Task: estimate the ωB97M-V//PBE0-D3(BJ) result for the gas-phase reaction PH2(NH2) → PH + NH3 (remark: not checked against measurements; the products need a change of spin).
Answer: enthalpy of activation at 298 K (one step) 241.8 kJ mol⁻¹, GTS − G_reactants at 298 K and 1 bar, single step 241 kJ mol⁻¹, GTS − G_reactants at 500 K and 1 bar, single step 241 kJ mol⁻¹ and GTS − G_reactants at 700 K and 1 bar, single step 241 kJ mol⁻¹

Task: estimate the HSE06-D3//r²SCAN+rVV10 result for Sn(NMe2)4 adsorbed on Si0.5Ge0.5(100), with OH on each dimer's Si and H on its Ge, on alternate sides of the row (coverage 0.82 per nm², reacted: SnC8H26N4 (with H2 from the surface, on Ge)) (remark: not checked against measurements; one random arrangement of the alloy; other products may be lower).
Answer: E_ads for reactive adsorption from the gas phase (negative if exothermic) -2.28 eV